## CsBSe2 (C2/c)
r²SCAN+rVV10 results
modulus of the boron nuclear quadrupole coupling e²Qq/h: 0.153 MHz
highest pure quadrupole resonance frequency of boron: 0.081 MHz
electric field gradient Vzz at Se: -27.1 ×10²¹ V/m²
ηQ(Se): 0.73

## calcium silver zirconium fluoride (CaAg2ZrF8) (I-4)
r2SCAN meta-GGA results
modulus of the zirconium nuclear quadrupole coupling e²Qq/h: 16.3 MHz
highest pure quadrupole resonance frequency of zirconium: 4.88 MHz

## ordered K0.5Na0.5LiSO4 (P212121)
r2SCAN meta-GGA results
modulus of the sodium nuclear quadrupole coupling e²Qq/h: 1.99 MHz
highest pure quadrupole resonance frequency of sodium: 1.14 MHz

## intermetallic La9InAl2 (P4/mmm)
r2SCAN meta-GGA results
modulus of the aluminum nuclear quadrupole coupling e²Qq/h: 0.433 MHz
highest pure quadrupole resonance frequency of aluminum: 0.130 MHz

## cesium sodium zinc hydride (CsNaZnH4) (P21/m)
r2SCAN meta-GGA results
modulus of the sodium nuclear quadrupole coupling e²Qq/h: 1.08 MHz
highest pure quadrupole resonance frequency of sodium: 0.585 MHz
electric field gradient Vzz at Zn: -0.91 ×10²¹ V/m²
ηQ(Zn): 0.60
modulus of the zinc nuclear quadrupole coupling e²Qq/h: 2.69 MHz
highest pure quadrupole resonance frequency of zinc: 0.762 MHz

## chromium tantalum selenide (CrTa2Se6) (C2/m)
r²SCAN+rVV10 results
modulus of the tantalum nuclear quadrupole coupling e²Qq/h: 1206 MHz
highest pure quadrupole resonance frequency of tantalum: 258 MHz

## C4H6BCrF5N2 (C2/c)
r²SCAN+rVV10 results
modulus of the boron nuclear quadrupole coupling e²Qq/h: 0.289 MHz
highest pure quadrupole resonance frequency of boron: 0.163 MHz
electric field gradient Vzz at N: -5.01 ×10²¹ V/m²
ηQ(N): 0.08
modulus of the nitrogen nuclear quadrupole coupling e²Qq/h: 2.47 MHz
highest pure quadrupole resonance frequency of nitrogen: 1.90 MHz

## intermetallic MoMnAl2 (P4mm)
r2SCAN meta-GGA results
modulus of the manganese nuclear quadrupole coupling e²Qq/h: 20.7 MHz
highest pure quadrupole resonance frequency of manganese: 6.22 MHz

## KNaHgTe2 (I-4m2)
r²SCAN+rVV10 results
modulus of the sodium nuclear quadrupole coupling e²Qq/h: 0.788 MHz
highest pure quadrupole resonance frequency of sodium: 0.394 MHz
electric field gradient Vzz at Te: -38.2 ×10²¹ V/m²
ηQ(Te): 0.42

## ordered BaAg2In0.5Ga1.5 (P-4m2)
r2SCAN meta-GGA results
modulus of the indium nuclear quadrupole coupling e²Qq/h: 141 MHz
highest pure quadrupole resonance frequency of indium: 23.4 MHz

## BaCu4SbP2 (P4/mmm)
r2SCAN meta-GGA results
modulus of the copper nuclear quadrupole coupling e²Qq/h: 22.5 MHz
highest pure quadrupole resonance frequency of copper: 11.2 MHz
electric field gradient Vzz at Sb: -1.67 ×10²¹ V/m²
ηQ(Sb): 0.00
modulus of the antimony nuclear quadrupole coupling e²Qq/h: 21.9 MHz
highest pure quadrupole resonance frequency of antimony: 6.58 MHz

## zirconium nickel phosphide (ZrNiP) (P63/mmc)
r2SCAN meta-GGA results
modulus of the nickel nuclear quadrupole coupling e²Qq/h: 0.545 MHz
highest pure quadrupole resonance frequency of nickel: 0.273 MHz
electric field gradient Vzz at P: 1.31 ×10²¹ V/m²
ηQ(P): 0.00